Calculated properties

Compound	Symmetry	System	Theory	Remark	Result
orthorhombic copper gallium oxide (CuGaO$_2$)	Cmmm, #65	initial space group Cmmm, variant 1	r2SCAN+D3(BJ)	doubtful	density of states within about 0.2 eV of the Fermi level 0.213 states/eV per atom; spin polarisation near the Fermi level -64.80 %
orthorhombic ruthenium cobalt nickel silicide (RuCoNiSi$_6$)	Imm2, #44	at 8 GPa	MS2	-	density of states within about 0.2 eV of the Fermi level 0.300 states/eV per atom
beta-NbRu	-	-	PBE+SOC	-	density of states within about 0.2 eV of the Fermi level 1.650 states/eV per atom; mean Fermi velocity 3.178 10⁵ m/s
AgCu2Ge	Pm	-1.5% uniaxial strain along [010]	DFT (r2SCAN)	-	density of states within about 0.2 eV of the Fermi level 0.256 states/eV per atom; uniaxial stress, positive in tension -1.011 GPa
trigonal PbSi$_3$C$_2$Ge$_2$	P3m1, #156	-	rev-vdW-DF2	-	density of states within about 0.2 eV of the Fermi level 0.187 states/eV per atom
orthorhombic V$_2$SnSiH$_2$	Pmm2, #25	-	DFT (LDA)	-	density of states within about 0.2 eV of the Fermi level 0.471 states/eV per atom
orthorhombic MnCoPd$_2$ intermetallic	Pmmm, #47	-	DFT-PBE	-	density of states within about 0.2 eV of the Fermi level 0.840 states/eV per atom; mean Fermi velocity 3.012 10⁵ m/s; spin polarisation near the Fermi level -63.08 %; largest spin moment on one atom 3.724 μB
orthorhombic hafnium titanium carbide (HfTiC$_2$)	Pmmn, #59	-	DFT (LDA)	-	density of states within about 0.2 eV of the Fermi level 0.150 states/eV per atom
tetragonal strontium calcium copper selenide (SrCaCu$_2$Se$_4$)	P4/mmm, #123	-	DFT-PBEsol	-	density of states within about 0.2 eV of the Fermi level 0.315 states/eV per atom
trigonal RuRhCo$_2$ intermetallic	P3m1, #156	-	DFT (LDA)	-	density of states within about 0.2 eV of the Fermi level 1.070 states/eV per atom; mean Fermi velocity 3.646 10⁵ m/s; spin polarisation near the Fermi level -0.53 %; largest spin moment on one atom 1.470 μB
monoclinic Ag$_2$NiSn intermetallic	Pm, #6	under biaxial strain of +3.6% in the (001) plane	DFT-PBEsol	-	density of states within about 0.2 eV of the Fermi level 0.403 states/eV per atom; energy relative to the unstrained cell 19.34 meV/atom; mean in-plane stress, positive in tension 4.694 GPa
tetragonal aluminum germanide (Al$_3$Ge$_2$)	P4/mbm, #127	-	DFT-PBEsol	doubtful	density of states within about 0.2 eV of the Fermi level 0.435 states/eV per atom
tetragonal strontium calcium ruthenium oxide (SrCaRu$_2$O$_6$)	I$\bar{4}$2m, #121	-	DFT-PBEsol	-	density of states within about 0.2 eV of the Fermi level 0.571 states/eV per atom; spin polarisation near the Fermi level -22.83 %; largest spin moment on one atom 0.875 μB
cubic Ge$_2$Si	Fm$\bar{3}$m, #225	-	DFT (r2SCAN)	-	density of states within about 0.2 eV of the Fermi level 0.463 states/eV per atom; mean Fermi velocity 12.71 10⁵ m/s; elastic constant C11 61.99 GPa; elastic constant C12 65.47 GPa; elastic constant C44 -6.71 GPa
Hf2ZrTiN4	Cm	+1.5% biaxial strain in the (001) plane	DFT-PBE	-	density of states within about 0.2 eV of the Fermi level 0.363 states/eV per atom
α-Sn	Fd$\bar{3}$m, #227	-	DFT (LDA)	doubtful	density of states within about 0.2 eV of the Fermi level 0.076 states/eV per atom
trigonal molybdenum ruthenium nickel silicide (Mo$_2$Ru$_2$NiSi$_4$)	P3m1, #156	-	DFT-PBEsol	-	density of states within about 0.2 eV of the Fermi level 0.659 states/eV per atom
tetragonal Cu$_3$AsSe$_4$	I$\bar{4}$2m, #121	at 3 GPa	DFT (r2SCAN)	-	density of states within about 0.2 eV of the Fermi level 0.219 states/eV per atom
hexagonal Sb	P6$_3$/mmc, #194	-	DFT-PBEsol	doubtful	density of states within about 0.2 eV of the Fermi level 0.447 states/eV per atom; energy relative to the Pm-3m structure 84.01 meV/atom
hexagonal Rb$_3$Ag$_3$Bi$_2$ intermetallic	P$\bar{6}$m2, #187	with the lattice vectors of K$_3$Ag$_3$Bi$_2$	LAK	-	density of states within about 0.2 eV of the Fermi level 0.085 states/eV per atom
cubic TaWMoRu intermetallic	F$\bar{4}$3m, #216	-	DFT-PBEsol	-	density of states within about 0.2 eV of the Fermi level 0.770 states/eV per atom; mean Fermi velocity 3.962 10⁵ m/s; shear modulus (Hill average) 122.0 GPa; Young's modulus (Hill average) 320.4 GPa; elastic constant C11 453.4 GPa; elastic constant C12 203.3 GPa
tetragonal hafnium zirconium nitride (HfZr$_2$N$_3$)	I4/mmm, #139	-	rSCAN	-	density of states within about 0.2 eV of the Fermi level 0.297 states/eV per atom
trigonal PtPd$_2$ intermetallic	P$\bar{3}$m1, #164	-	DFT (r2SCAN)	-	density of states within about 0.2 eV of the Fermi level 1.912 states/eV per atom; mean Fermi velocity 3.037 10⁵ m/s
orthorhombic hafnium titanium nitride (HfTiN$_2$)	Pmmn, #59	under biaxial strain of -1% in the (001) plane	DFT (r2SCAN)	-	density of states within about 0.2 eV of the Fermi level 0.352 states/eV per atom; energy relative to the unstrained cell 3.831 meV/atom; mean in-plane stress, positive in tension -5.869 GPa
AlBSb2	R3m	-	DFT-PBEsol	-	density of states within about 0.2 eV of the Fermi level 0.072 states/eV per atom
Li4NiPdAs4	C2/m	-0.5% biaxial strain in the (001) plane	DFT-PBE	-	density of states within about 0.2 eV of the Fermi level 0.192 states/eV per atom
VSi2	I4/mmm	on the lattice of MoSi2	DFT-PBE	-	density of states within about 0.2 eV of the Fermi level 0.431 states/eV per atom
orthorhombic LiHfZr$_2$ intermetallic	Pmm2, #25	at 6 GPa	DFT-PBEsol	-	density of states within about 0.2 eV of the Fermi level 1.127 states/eV per atom; mean Fermi velocity 2.675 10⁵ m/s
rhombohedral PbSi$_4$CGe$_4$	R3m, #160	-	GFN1-xTB (tight binding)	-	density of states within about 0.2 eV of the Fermi level 0.325 states/eV per atom
Hg2SSe	Amm2	-	DFT (LDA)	-	density of states within about 0.2 eV of the Fermi level 0.376 states/eV per atom; mean Fermi velocity 6.198 10⁵ m/s
tetragonal TaNi$_2$ intermetallic	I4/mmm, #139	under biaxial strain of +2.25% in the (100) plane	DFT-PBE	-	density of states within about 0.2 eV of the Fermi level 0.495 states/eV per atom; mean Fermi velocity 3.782 10⁵ m/s; energy relative to the unstrained cell 8.475 meV/atom; mean in-plane stress, positive in tension 4.436 GPa
hexagonal calcium copper phosphide (CaCuP)	P6$_3$/mmc, #194	uniaxial strain ε = +3% along [0001]	revTPSS	-	density of states within about 0.2 eV of the Fermi level 0.196 states/eV per atom